Simulation summary

Compound	Symmetry	Functional	Remark	Result
CaBiBS4	C2/m, no. 12	r2SCAN+rVV10	-	∂Eg/∂p -168 meV/GPa; theoretical volumetric deformation potential of the energy gap 4.20 eV; theoretical volume deformation potential of the minimum direct band gap 4.20 eV; bulk modulus (K) 25.0 GPa
Ca2Ni2Ge	Fdd2, no. 43	DFT (r2SCAN)	-	ωp 2.10 eV; vF,rms 2.92 ×10⁵ m/s; resistivity–mean free path product (ρλ) 35.9 ×10⁻¹⁶ Ω m²; lowest Drude plasma frequency 1.27 eV; maximum plasma frequency 2.73 eV; resistivity scaling figure of merit ρλ for the best axis 23.2 ×10⁻¹⁶ Ω m²
Bi3O4At	P4/mmm, no. 123	DFT (r2SCAN)	-	density-of-states mass of conduction electrons 0.22 m₀; effective conduction band density of states (300 K) 2.6e+18 per cm³; energy distance from the lowest conduction band to the next 1.77 eV; effective mass of holes 0.58 m₀; m*_DOS,h 2.7 m₀; effective DOS Nv (T = 300 K) 1.1e+20 per cm³
LaY2Ni4In2	C2/m, no. 12	DFT (r2SCAN)	-	principal component of the electric field gradient at the indium site 15.4 ×10²¹ V/m²; In quadrupolar asymmetry parameter ηQ 0.11; size of the In NMR quadrupolar coupling CQ 287 MHz; highest pure quadrupole resonance frequency of indium 47.7 MHz
K2Li2TiSe4	I-42m, no. 121	DFT (r2SCAN)	-	r²SCAN bandgap excluding SOC 2.54 eV
Hf3Cu2Zn7	R-3m	DFT (r2SCAN)	metallic, and in good metals electrons carry most of the heat	bulk modulus divided by modulus of rigidity 2.08; speed of sound (longitudinal) 4.56 km/s; transverse speed of sound 2.47 km/s; average speed of sound 2.76 km/s; Debye temperature θD 331 K; minimum lattice thermal conductivity 0.86 W/(m K)
Y2RhGeSi	C2/m	DFT (r2SCAN)	-	E_f -1.1 eV per atom
RbBaMnS4	P21/m, no. 11	r2SCAN+rVV10	-	ΔE_hull 72 meV/atom; atomisation energy per atom 4.03 eV per atom; density 3.50 g cm⁻³
CaCrNiP2	I-4m2, no. 119	DFT (r2SCAN)	-	reflectivity at 450 nm 38 %; reflectivity at 550 nm 44 %; reflectivity at 633 nm 43 %; reflectivity at 650 nm 44 %
MnSn(PO4)2	P21/m, no. 11	r2SCAN+U	-	∂Eg/∂p -23.2 meV/GPa; theoretical volumetric deformation potential of the energy gap 1.01 eV; theoretical volume deformation potential of the minimum direct band gap 0.92 eV; logarithmic volume derivative of the magnetic moment 0.01; bulk modulus (K) 43.5 GPa
ordered Sc3In0.25Al0.75	P4/mmm, no. 123	DFT (r2SCAN)	-	ωp 2.59 eV; vF,rms 2.91 ×10⁵ m/s; resistivity–mean free path product (ρλ) 23.6 ×10⁻¹⁶ Ω m²; lowest Drude plasma frequency 2.42 eV; maximum plasma frequency 2.67 eV; resistivity scaling figure of merit ρλ for the best axis 22.1 ×10⁻¹⁶ Ω m²
RuTeSe	P213, no. 198	r2SCAN shifted to the HSE06 gap	-	refractive index in the long-wavelength limit 3.84; optical dielectric constant 14.8; refractive index at 589 nm 4.75; photon energy at which the direct absorption coefficient reaches 1 μm⁻¹ 1.78 eV; theoretical onset–gap separation (E_onset − E_gap) 0.58 eV; photon energy at which the direct absorption coefficient reaches 10 μm⁻¹ 2.31 eV